{"compound": "Sb4SeTe5", "space_group": "C2/m", "system": "-1% uniaxial strain along [100]", "method": "PW91", "calculated band gap [eV]": 0.00}
{"compound": "tetragonal Ca₂TiMnO₆", "space_group": "P4/mmm", "method": "PW91", "remark": "not the ground state", "calculated band gap [eV]": 0.00}